r²SCAN+rVV10 predicts that a zero-bias MIM junction of FE ZrO2(111) (Pca2_1) with Ru(0001) on both sides (6 cation planes thick, hcp Ru strained to fit the film, abrupt single-domain model, polarization counted from cubic fluorite, with 1/2 O added and 1/2 H added for each outermost cation at its top interface) (remark: not checked against measurements; such voltages were far off in lab checks, mostly with the wrong sign) has a built-in potential difference at zero D field (electron SBH, top minus bottom) of 0.30 V. binary-encounter-Bethe (BEB) theory on G0W0 levels//ωB97X-D3(BJ) gives gaseous HfF4(PH3) (name: tetrafluoro(phosphine)hafnium) (remark: not checked against measurements) a maximum total EI cross section of 12.6 Å² and an energy of the electron-impact ionisation cross-section maximum of 98 eV. r²SCAN+rVV10 predicts that V_O near the orthorhombic HfO2(100)/amorphous SiO2 interface (5.0 Å into the amorphous SiO2 from interface 1, total charge 0, reaction: Si-Si + H2O → Si-OH + H-Si) (remark: one path at one site in one model; may include a change elsewhere in the stack; not checked against measurements) has an ETS − E(site⁰) − E(H2O, gas) of 0.68 eV. harmonic transition-state theory on RPBE//rev-vdW-DF2 gives the surface reaction CF(a) → C(a) + F(a) on the Pt(111) facet a log10(kf/s⁻¹) at 200 °C of -7.2, a log10(kf/s⁻¹) at 300 °C of -3.6, a log10(kf/s⁻¹) at 400 °C of -1.1 and a log₁₀(k_−1/s⁻¹), reverse step, per site with θ = 1 for each reacting adsorbate, T = 300 °C of 6.3. HSE06 ΔSCF on r²SCAN+rVV10 geometries predicts that a Si atom (bonded to O and 3 C) of intact adsorbed SiMe3(OH) on hydroxylated m-HfO2(-111) with terminal and bridging OH coverages of 2.3 and 2.3 nm⁻² (adsorbed at a surface density of 0.76 × 10¹⁴ per cm²) (remark: not checked against measurements) has a core-level Si 2p3/2 binding-energy shift (relative to Si bonded to O and 3 C in gaseous SiMe3(OH)) of -0.26 eV. optB88-vdW//rev-vdW-DF2 predicts that the reaction Al(CH3)2(Cp)* → Al(CH3)2* + (Cp)* on Al-terminated D023-ZrAl3(110) (remark: this method puts whole depositions too far uphill) has a reaction energy for separately adsorbed reactants and products of -0.20 eV. RPBE//rev-vdW-DF2 gives the reaction Ru(C6H6)(chd)* + O* → Ru(chd)* + cyclo[CH(O)CHCHCHCHCH]* on Ru(10-11) (chd: 1,3-cyclohexadiene) (remark: this method puts whole depositions too far uphill; an adsorbate's ring lies on the surface, and has nearly left its metal) a reaction energy for separately adsorbed reactants and products of -0.96 eV. DFT (r2SCAN) predicts that a Ga atom (bonded to 4 O; 3.05 Å from the defect) at an O vacancy with one H 3.9 Å away (charge -1; as H on metal; the missing O was bonded to 1 Ga and 3 Zn; the metals nearest to the vacant site are Zn at 1.5 Å, Zn at 1.6 Å, Zn at 1.8 Å, Zn at 2.0 Å and Zn at 3.3 Å) in Ga-Zn-O in the amorphous phase (Ga:Zn at. ratio 1:2) (remark: not checked against measurements; a learned potential made the glass; metals trap two of the electrons, and in HSE06 such forms are almost never as stable as charge +1; without the cell's charged background, about 0.2 eV higher per unit of positive charge; with the core hole its sign may differ) has a Ga 1s XPS binding energy shift (initial-state approximation) referenced to the mean of all Ga sites in the defect-free film of 0.23 eV and a defect-induced initial-state shift in the Ga 1s binding energy of the same atom of -0.17 eV. PBEsol on rescaled r²SCAN geometries predicts that an extra H atom in amorphous Ta50C25N25 (in one cell, at the highest saddle of the easiest endless path, with nearby atoms Ta 1.76, Ta 1.80, Ta 1.81, N 1.97 Å away, without zero-point energy) (remark: not checked against measurements; the chain of hops may not join up in DFT; for H in metallic glasses such barriers are mostly above the measured ones; a learned potential made the glass) has a permeation activation energy EP per atom with respect to H2 gas of 1.00 eV and an activation energy of the diffusion coefficient of 1.44 eV. DFT-PBEsol gives (La + Sb)-doped rutile TiO2 (16-f.u. cell, Ti sites substituted with 1 La and 1 Sb) (most stable of the configurations tested, unstressed P1 structure, axes as in ideal rutile with a ≤ b) (remark: not checked against measurements; the rutile cell is partly reconstructed; the rutile cell can't hold a distortion that may lower it) a unit-cell dimension a of 4.638 angstrom, a lattice parameter b of 4.641 angstrom, a c lattice parameter of 3.022 angstrom, a cell volume per formula unit of 32.53 Å³ and a maximum absolute deviation of the lattice angles α, β, γ from 90° of 0.6 °. optB88-vdW//rev-vdW-DF2 predicts that the elementary step WF6* → WF5* + F* on tetragonal WSi2(112) (Si termination) with CH3 pre-adsorbed at 4.8 per nm² (A = 1.24 nm²) (remark: the same calculation in rev-vdW-DF2 missed its lab check on clean surfaces' barriers; the layer rearranges into a higher form than its reference, and a lower one may exist; DFT didn't follow the whole path) has an activation energy (Ea) relative to the adsorbed reactant state of 1.59 eV and a transition-state energy relative to the gas-phase reactant of 0.94 eV. DFT (r2SCAN) predicts that an O atom (bonded to 4 In; 2.68 Å from the defect) at interstitial H (charge -1; as H on metal; nearest metals In at 1.7 Å, In at 2.0 Å, In at 3.1 Å, In at 3.5 Å and Ga at 3.7 Å) in amorphous mixed oxide of indium, gallium and zinc in the atomic proportions 10:1:1 (remark: such values missed their lab check; a learned potential made the glass; usually not the lowest form at this charge) has a C_Q (e²qQ/h) of ¹⁷O of 1.96 MHz and an EFG asymmetry parameter η of 0.18.